r²SCAN gives an O atom (bonded to 1 In and 2 Ga; 3.86 Å from the defect) at interstitial H (charge -1; as a hydroxyl; nearest metals Ga at 2.5 Å, In at 2.7 Å, Zn at 3.0 Å, In at 3.4 Å and In at 3.5 Å) in a-InGaZnO4 model prepared by cooling at 270 K/ps (remark: not checked against measurements; a learned potential made the glass; it may ionize in a larger cell; metals trap two of the electrons, and in HSE06 such forms are almost never as stable as charge +1; without the cell's charged background, about 0.2 eV higher per unit of positive charge; with the core hole its sign may differ) an O 1s binding energy shift without final-state effects, relative to the O average in the defect-free film of 0.21 eV and a ΔE_B(O 1s, initial state) with respect to the same site in the defect-free cell of 0.00 eV.